Simulation summary

Crystal & Symmetry & System & Method & Result \\
\hline
TaFeCdCaO$_6$ & R3 & - & r2SCAN+U & computed energy gap 2.79 eV \\
Hf2InP & P63/mmc & (10-11) surface & r2SCAN meta-GGA & specific surface energy 1.41 J m-2 \\
cadmium aluminate (CdAl$_2$O$_4$) & R$\bar{3}$ & - & HSE06 hybrid DFT & computed energy gap 4.49 eV \\
LiCr(CO3)2 & R-3 & - & r2SCAN+U & bulk elastic modulus 85 GPa \\